We ran DD-RSH-CAM with spin-orbit coupling on tetragonal MgAg2GeS4 in I-42m and found that its theoretical lowest direct band-to-band transition energy minus band gap in DD-RSH-CAM is 0.00 eV.
When orthorhombic MgSr2P2 in Cmc21 is calculated with DD-r²SCANH with spin-orbit coupling, the theoretical E_gap is 2.35 eV.
When tetragonal MoTaSr2O6 in I4/m is calculated with r²SCAN+U, the formation energy is -3.10 eV per atom.
We ran r²SCAN on NaB4CN3 in Cmcm and found that its formation energy is -0.98 eV per atom.